Relaxed structures from a DFT study of the aqueous cleavage of the Si-O bond of Si(OH)2F-OSi(OH)3 (a cluster model of SiO2) by H3PO4; 3 further explicit waters

They can include metastable forms and fragments. Learned potentials proposed many of the starting structures.

An intermediate (1 F, 14 H, 13 O, 1 P and 2 Si atoms, singlet), relaxed in B3LYP-D4 in a continuum of water:
31
pbc="F F F"
O 0.142 0.446 2.758
Si -0.652 1.485 1.77
O -1.474 2.511 2.743
O 0.459 2.283 0.859
O -1.79 0.786 0.852
Si -1.902 -0.385 -0.316
O -2.085 -1.986 0.135
O -1.65 0.095 -1.901
F -3.585 -0.183 -0.454
O 1.676 -0.058 -1.916
P 1.245 -1.036 -0.782
O 2.343 -1.039 0.319
O 1.24 -2.444 -1.415
O -0.083 -0.648 -0.169
O -0.406 -4.014 -0.375
O 0.214 2.072 -1.855
O 2.993 1.273 1.164
H 0.743 -0.192 2.343
H -0.981 3.041 3.386
H 0.342 2.326 -0.122
H -3.012 -2.266 0.188
H -2.471 0.286 -2.38
H 1.195 0.838 -1.942
H 2.641 -0.109 0.665
H 0.262 2.779 -2.517
H -0.077 -4.404 0.45
H -1.079 -3.332 -0.106
H -0.606 1.552 -2.033
H 0.597 -3.151 -0.974
H 3.62 1.71 0.566
H 2.141 1.763 1.06

The products' complex (1 F, 14 H, 13 O, 1 P and 2 Si atoms, singlet), relaxed in B3LYP-D4 in a continuum of water:
31
pbc="F F F"
O 2.284 1.242 0.591
Si 1.063 2.197 1.118
O 1.716 3.294 2.146
O 0.412 3.058 -0.108
O -0.067 1.342 1.929
Si -0.299 -2.392 1.709
O -1.83 -1.957 1.549
O 0.311 -1.94 3.135
F -0.257 -3.99 1.588
O 1.636 -0.53 -1.397
P 0.841 -1.737 -1.054
O -0.558 -1.858 -1.705
O 1.489 -3.105 -1.497
O 0.67 -1.817 0.511
O 0.398 1.685 -2.455
O -2.325 0.487 0.703
O -1.854 0.324 -1.971
H 2.082 0.572 -0.103
H 1.749 3.081 3.09
H 0.417 2.648 -1.008
H -2.078 -1.033 1.251
H 1.254 -2.047 3.334
H 0.954 0.9 -2.238
H -2.554 0.335 -2.643
H 2.4 -3.258 -1.192
H -1.143 0.947 -2.278
H 0.721 2.032 -3.3
H -3.163 0.919 0.932
H -0.905 1.087 1.47
H -1.107 -0.994 -1.826
H -2.255 0.508 -0.283

The reactants' complex (1 F, 14 H, 13 O, 1 P and 2 Si atoms, singlet), relaxed in B3LYP-D4 in a continuum of water:
31
pbc="F F F"
O -1.857 -1.944 1.572
Si -1.6 -1.546 0.015
O -0.015 -1.826 -0.304
O -2.611 -2.379 -0.95
O -1.944 0.02 -0.281
Si -1.762 1.577 0.123
O -0.684 2.306 -0.849
O -1.381 1.803 1.673
F -3.191 2.278 -0.105
O 1.694 -1.711 1.665
P 1.393 -0.476 2.588
O 2.034 -0.827 3.986
O 2.189 0.751 2.069
O -0.072 -0.243 2.766
O 1.951 1.483 -0.319
O 1.245 -0.465 -2.164
O -0.51 1.302 -3.337
H -1.28 -1.455 2.205
H 0.433 -1.353 -1.068
H -2.549 -3.345 -0.989
H 1.089 1.94 -0.426
H -0.862 1.094 2.142
H 1.061 -1.811 0.883
H 3.004 -0.915 4.003
H 2.072 1.03 1.062
H -0.654 2.023 -1.802
H 1.88 0.725 -0.944
H 0.645 0.102 -2.706
H 1.804 -0.951 -2.789
H -1.34 0.928 -3.677
H -0.183 1.884 -4.042
